DFT results

Q: What does GGA-PBEsol give for AgLiSb2F12 (R-3m, no. 166)?
A: The CBM effective mass is 0.71 m_0.

Task: estimate the PBE+D3(BJ) result for ordered Sn0.75Si0.25 (P3m1, no. 156).
Answer: atomic volume 31.5 Å³ per atom

Task: estimate the GGA-PBEsol result for RhCo3Pt (R3m, no. 160).
Answer: magnetization M 1.17 μB per atom

Q: What does GGA-PBEsol give for a two-dimensional crystal of titanium disulfide?
A: The WF is 5.75 eV.

Q: What does HSE give for cubic PbTiO3 (Pm-3m) (started as Pmmm)?
A: The theoretical lowest direct bandgap is 2.666 eV.

Q: What does r²SCAN give for AlGaHfMoO8 (Cm, no. 8)?
A: The atomic volume is 12.2 Å³ per atom.

Task: estimate the LDA result for a sheet of MoTe2 (+4.8% uniaxial strain along a shortest lattice vector) (remark: without LO-TO splitting).
Answer: highest optical phonon frequency at Γ 296 cm⁻¹

Q: What does r²SCAN give for NbMoSi4 (Cmme, no. 67)?
A: The average DOS within approximately ±0.4 eV of the Fermi level is 0.259 states/eV per atom.

Q: What does GGA-PBEsol give for 6H-SiC (P63mc) (started as P63mc (form 2))?
A: The E − E(R3m) is -0.26 meV per atom.

Measurements on RuSi (phase not stated) find a formation enthalpy of -15.9 kcal/mol, or -0.345 eV/atom (298 K).
Task: estimate the GGA-PBEsol result for ruthenium monosilicide (Fm-3m, no. 225).
Answer: heat of formation 0.03 eV atom⁻¹

Q: What does GW (G0W0 from PBE) give for GaScO3 (R32)?
A: The theoretical bandgap is 5.69 eV.

Q: What does r²SCAN give for a two-dimensional crystal of BiSbS3 (in-plane uniaxial ε = +1.5%, ⊥ shortest lattice translation) (remark: doubtful)?
A: The ionisation energy is 6.23 eV.